Calculations on Tl2Ag2SnTe4 (P2/c) with r2SCAN+rVV10 yield a bulk modulus of 28 GPa.
With r2SCAN+rVV10, we obtain for BaHgPb (#194) a bulk modulus of 34 GPa.